First-principles data

RPBE//rev-vdW-DF2 run on reaction AlH(CH3)2* → AlH(CH3)* + CH3* on Al/Sc-terminated Al3Sc(111) precovered with 2.5 (MeCp) per nm², cell cross-section 2.03 nm^2 (remark: the surface itself rearranges; may include a further rebuilding of the surface; the clean surface's cell may differ in width) finished: TS energy shift, covered minus clean surface, gas-referenced = 1.04 eV
RPBE//rev-vdW-DF2 run on the reaction O2* → 2 O* on Ru(10-15) precovered with 1.2 dmbd per nm², 1.69 nm² cell, dmbd: 2,3-dimethylbutadiene (remark: the clean surface's value is doubtful; the clean surface's cell may differ in width) finished: TS energy shift, covered minus clean surface, gas-referenced = -0.02 eV
optB88-vdW//rev-vdW-DF2 run on loss of one H atom from adsorbed H2O2 to the Rh(111) surface, leaving OOH* and H*, at a CO precoverage of 9.9 per nm², cell cross-section 1.01 nm^2 (remark: the same calculation in rev-vdW-DF2 missed its lab check on clean surfaces' barriers; the clean surface's value is doubtful) finished: TS energy shift, covered minus clean surface, gas-referenced = 0.47 eV
optB88-vdW//rev-vdW-DF2 run on reaction Co(cyclo[C(CHCH3)CHCHCHCH])(EtCp)* → Co(EtCp)* + cyclo[C(CHCH3)CHCHCHCH]* on Si-terminated CoSi2(111) precovered with 16.1 Si per nm², cell cross-section 1.49 nm^2 (remark: the same calculation in rev-vdW-DF2 missed its lab check on clean surfaces' barriers; DFT didn't follow the whole path; the clean surface's cell may differ in width; the clean surface's value is doubtful) finished: TS energy shift, covered minus clean surface, gas-referenced = -0.33 eV
r²SCAN+rVV10//rev-vdW-DF2 run on Mo(N(CH3)2)4* → Mo(CH3NCH2)(N(CH3)2)3* + H* on Mo(321) with 10.8 NH nm⁻² preadsorbed, cell cross-section 1.67 nm^2 (remark: the same calculation in rev-vdW-DF2 missed its lab check on clean surfaces' barriers; the clean surface was searched harder than the layer; it binds differently on the clean surface) finished: TS energy shift, covered minus clean surface, gas-referenced = 4.28 eV
rev-vdW-DF2 run on O2* dissociation to 2 O* on Cp/Ir(111) at 1.2 Cp/nm², cell cross-section 1.61 nm^2 (remark: this method missed its lab check on clean surfaces' barriers; the clean surface's cell may differ in width) finished: TS energy shift, covered minus clean surface, gas-referenced = -0.05 eV
RPBE//rev-vdW-DF2 run on reaction SiH3N(CH3)2* → SiH2N(CH3)2* + H* on Si-terminated IrSi(011) (axes b < a < c) precovered with 2.5 CH2CHCH2 per nm², cell cross-section 1.57 nm^2 (remark: the layer rearranges into a higher form than its reference, and a lower one may exist; the clean surface's value is doubtful) finished: TS energy shift, covered minus clean surface, gas-referenced = 1.75 eV
rev-vdW-DF2 run on bond scission SiCl4* → SiCl3* + Cl* on the δ-Ni2Si(100) slab (b < a < c) terminated in Ni and precovered with 22.9 Ni per nm², cell cross-section 1.05 nm^2 (remark: this method missed its lab check on clean surfaces' barriers; the saddle is mainly another motion than the bond's breaking; the clean surface's value is doubtful; further bonds break past the saddle) finished: TS energy shift, covered minus clean surface, gas-referenced = -0.29 eV